When CoPt2Cu in R-3m is calculated with r²SCAN, the Fermi-level density of states is 0.75 per eV per atom.
When Mg4Pd3Pt2 in P-3m1 is calculated with r²SCAN, the L* value is 83, the a* is -1, the CIELAB b* is 7 and the C* value in CIELAB color space is 8.
We ran r²SCAN on tetragonal HfZrTi2P2 in I4mm and found that its first-neighbor distance r(Ti–Ti) is 2.60 Å, its closest Ti–P contact distance is 2.61 Å, its closest Hf–P contact distance is 2.70 Å and its closest Zr–P contact distance is 2.70 Å.
When the 193Ir Mössbauer spectrum of La2Ir9Al16 in Immm is calculated with r²SCAN, the site-averaged isomer shift δ_IS (rel. to Ir metal) is 0.77 mm/s.
We ran r²SCAN on MnNi4Al in C2/m and found that its average Bader charge of Mn is 0.50 e, its average Bader charge of Ni is -0.60 e and its average Bader charge of Al is 1.91 e.
We ran r²SCAN on triclinic YMo6Se4S4 in P1 and found that its formation enthalpy is -0.96 eV/atom.
We ran r²SCAN on cubic La4MgNi in F-43m and found that its 450 nm reflectance is 57 %, its 550 nm reflectance is 65 %, its 633 nm reflectance is 69 % and its 650 nm reflectance is 69 %.
We ran r²SCAN on tetragonal Zr2PtBe2 in P4/mbm and found that its average Bader charge of Zr is 1.42 e and its average Bader charge of Pt is -2.93 e.